DFT results

r2SCAN+rVV10 run on amorphous SiBCN with 8% H (modelled as Si28B24N54C8H10), reaction Si-N + HF → Si-F + H-N of one molecule with one Si-N bond, lowest found in a search over such bonds (remark: barely checked against measurements; the glass is a bond-switching model; this glass's gap and easiest reactions may be those of defects; probably about 0.2 eV too low, to judge by coupled cluster on molecules; the molecule may have easier ways to react; the attacked bond doesn't fully break) finished: energy of the activated complex relative to the free gas and the bare glass = -0.74 eV
r2SCAN run on sinoite (disilicon dinitride oxide), point defect Sn_Si, N↑ − N↓ equivalent to 1 μB at q = -1 and 0 μB at q = -2 (remark: one charge is never the lowest (negative U); this method missed its lab check) finished: (-2/-1) defect level above the top of the valence band = 3.81 eV, (-2/-1) defect level below the bottom of the conduction band = 1.82 eV